With DFT-PBEsol, we obtain for BaSrSbBr [R3m, no. 160] a direction-averaged hole mass mh (harmonic mean) of 0.490 m_e, a G_VRH of 12.94 GPa, an aggregate Young's modulus Y (VRH) of 32.86 GPa, a stiffness matrix element C11 of 45.93 GPa and a stiffness matrix element C12 of 17.73 GPa. Calculations on Ba2RhPdSn4 [Amm2, no. 38] (ε_biax = +3% in the (100) plane) with DFT-PBEsol (remark: doubtful: the k-mesh, or the interpolation on it, may be too coarse) yield a N(E) within ~0.2 eV of EF of 0.465 states/eV per atom. With r²SCAN+D3(BJ), we obtain for C3I3N3 [R-3c, no. 167] (remark: doubtful: it includes the strain energy of another functional's geometry) a heat of formation of 0.18 eV per atom. Measurements on ICN (R3m) find a formation enthalpy of 38.3 kcal/mol, or 0.5536 eV/atom (298 K). With DFT-HSE06, we obtain for TlIF6 [R-3m, no. 166] a calculated Eg of 4.82 eV. With DFT-PBEsol, we obtain for Hg5Mg2S7 [R-3m, no. 166] a volume per atom of 19.6 Å3/atom. Calculations on LaCr2Si2 [I4/mmm, no. 139] with DFT-PBEsol yield a net magnetization of 0.00 μB/atom. Calculations on MnFe8Ni3 [Pmmm, no. 47] with DFT-PBEsol yield a bulk modulus of 194 GPa. With OFR2, we obtain for Cr5AlSi4 [P4/mmm] (remark: doubtful) a degree of spin polarisation around EF of -44.52 %. With TM, we obtain for NiZrGeAs [P4/nmm, no. 129] (+2.25% [110]/[001] shear strain) a N(E) within ~0.2 eV of EF of 0.674 states/eV per atom, a degree of spin polarisation around EF of -37.28 % and a largest atomic spin magnetic moment of 0.198 μ_B. Calculations on Au2PdAg [Fm-3m, no. 225] with PET-OMat-S (machine-learned potential) yield a stiffness matrix element C11 of 119.8 GPa, a stiffness matrix element C12 of 129.3 GPa and a stiffness matrix element C44 of 68.65 GPa. Calculations on Al2TaN3O [Immm, no. 71] with DFT-PBEsol yield a heat of formation of -0.55 eV per atom. With DFT-r2SCAN, we obtain for MgY5Mn3Ni3 [Imm2] (on the lattice of MgSc5Mn3Ni3) a net magnetization of 0.78 μB/atom.